TmBi2O4I in P4/mmm, at 300 K; DFT (r2SCAN); 50% thermal conductivity accumulation frequency: 61 1/cm; 90% thermal conductivity accumulation frequency: 285 1/cm